Calculated properties

ε-indium sulphide(112̄0) surface, t_film = 6.6 Å by optPBE-vdW -> ionization energy 6.32 eV
Al₂B₄N₅P (R3), 2D form, 2L by TASK (remark: doubtful) -> ionization energy 5.37 eV